Calculated properties

* amorphous SiO2 film surface with an areal OH density of 4.1/nm², reaction [CHO2]* + Mo(CO)6 → [CHO2]Mo(CO)5* + CO at a full inhibitor layer of HCOOH (bound by HCOOH + OH* → CHO2* + H2O; 4.1 per nm²), less one molecule per cell,, lateral cell area 1.45 nm², under 10 Pa of gas: transition-state theory on ωB97M-V//r²SCAN+rVV10 (remark: not checked against measurements; from a constrained structure, not a true saddle; one patch of a glass that a learned potential made; the slab has a lower form; with estimated vibrations) log₁₀ of the net reaction rate per surface site (s⁻¹) at 150 °C, side reactions ignored -7.9, log₁₀ of the net reaction rate per surface site (s⁻¹) at 250 °C, side reactions ignored -6.4, log₁₀ of the net reaction rate per surface site (s⁻¹) at 350 °C, side reactions ignored -5.2
* amorphous Si3N4 with 4.3 NH2 and 4.3 NH per nm², reaction N-H* + Hf(MeCp)2Me(OMe) → N-Hf(MeCp)2(OMe)* + CH4 (Hf(MeCp)2Me(OMe) = methoxo(methyl)bis(methylcyclopentadienyl)hafnium), 1.16 nm² cell, gas at 10 Pa: transition-state theory on rev-vdW-DF2//r²SCAN+rVV10 (remark: this method missed its lab check on sticking probabilities; its edge-sharing tetrahedra may be unusually reactive; one patch of a glass that a learned potential made; the slab has a lower form; with estimated vibrations) log₁₀ of the net reaction rate per surface site (s⁻¹) at 150 °C, side reactions ignored -6.8, log₁₀ of the net reaction rate per surface site (s⁻¹) at 250 °C, side reactions ignored -6.4, log₁₀ of the net reaction rate per surface site (s⁻¹) at 350 °C, side reactions ignored -6.1, log₁₀ of the net reaction rate per surface site (s⁻¹) at 450 °C, side reactions ignored -5.9
* clean Ru(0001) surface, reaction Hf(NO3)4 → HfN4O12* (with its ring open) at a full inhibitor layer of (dimethylamino)trimethylsilane (bound by SiMe3(NMe2) → SiC5H14N* + ½ H2; 1.9 per nm²), less one molecule per cell,, lateral cell area 1.57 nm², under 10 Pa of gas: transition-state theory on r²SCAN+rVV10 (remark: not checked against measurements; an upper limit; other bonds change too; with estimated vibrations) log₁₀ of the net reaction rate per surface site (s⁻¹) at 150 °C, side reactions ignored 4.1, log₁₀ of the net reaction rate per surface site (s⁻¹) at 250 °C, side reactions ignored 4.0, log₁₀ of the net reaction rate per surface site (s⁻¹) at 350 °C, side reactions ignored 4.0